First-principles data

Calculations on the etch step *AlCl + HCl(g) → *AlCl-Cl + H (on 1 N), where Cl is shared with Al (HCl splitting its H-Cl bond; once the site has reacted with 1 HCl) on adsorbate-free AlN(10-10) (0.93 nm² cell) with rev-vdW-DF2//r2SCAN+rVV10 (remark: not checked against measurements; a barrierless path may exist; a higher saddle may lie on the way; other bonds change too; the molecule first splits at other atoms; the product isn't quite the equation's; the saddle covers only a later part of the step; the saddle covers only part of the step) yield an Ea (reverse) of 0.03 eV.